DFT results

According to DFT (r2SCAN), the point defect Y_{Hf} in Hf₂V₂C₃ [C2/m] (1 of 10 replaced) has a substitutional energy of 1.4 eV.

According to DFT-PBEsol, the (100) surface of AuAl [I4/mcm] (13.1 Å film) has an average DOS within approximately ±0.2 eV of the Fermi level of 0.277 states/eV per atom.

At the hybrid DFT (HSE06) level, RhPt₈Pd₂ (001) [C2/m] (film thickness 5.9 Å) shows an average DOS within approximately ±0.2 eV of the Fermi level of 0.830 states/eV per atom.

At the vdW-DF2 level, the (100) surface of Sc2InN3 [P4/nmm] (9.6 Å film) (remark: doubtful: the gap is so narrow that the bands may be crossed or inverted) shows a computed smallest valence-to-conduction band gap at the same k-point of 0.050 eV.

At the SOGGA level, the neutral point defect Oᵢ in PtAu₂Cu₃ [C2/m] (36-atom host supercell, chemical potentials taken from the elemental phases) (remark: doubtful: it includes the strain energy of another functional's geometry) shows a ΔE_f of 0.7 eV.

According to DFT-PBEsol, ZrRhAl₅ [P4/mmm] has a formation energy of -0.6 eV atom⁻¹.

According to hybrid DFT (HSE06), Cd₄HgTe₅ [I-4m2] has a unit-cell parameter a of 4.644 Å, a unit cell dimension c of 32.77 Å, a mass per unit volume of 6.052 g cm⁻³, an average distance from each atom to its closest neighbor of 2.842 Å and a minimum interatomic distance of 2.841 Å.

According to DFT-PBEsol, the neutral point defect V_{Ba} in Ba₂Au₃AgGa₄ [P-4m2] (30-atom supercell) has an average DOS within approximately ±0.4 eV of the Fermi level of 0.524 states/eV per atom.

At the hybrid DFT (HSE06) level, the point defect Zr_{Ta} in TiTaNbRu₃ [P4mm] (1 of 4 replaced) shows an average DOS within approximately ±0.4 eV of the Fermi level of 0.518 states/eV per atom.

At the optB88-vdW level, the neutral point defect Rh_{S} (next to 1 Ir and 3 Rh) in IrRh₅S₈ [I-4m2] (28-atom host supercell, chemical potentials taken from the elemental phases) (remark: doubtful: it includes the strain energy of another functional's geometry) shows a ΔE_f of 3.7 eV.

At the hybrid DFT (HSE06) level, AgVF₆ [C2/m] shows a computed smallest valence-to-conduction band gap at the same k-point of 2.076 eV.

At the MACE-MPA-0 (machine-learned potential) level, Hf6Zr2N [Fm-3m] shows a longitudinal sound speed in the polycrystalline material of 3.673 km/s, a transverse wave speed c_T in a polycrystalline solid of 1.681 km/s and an elastic Debye temperature θ_D of 206.8 K.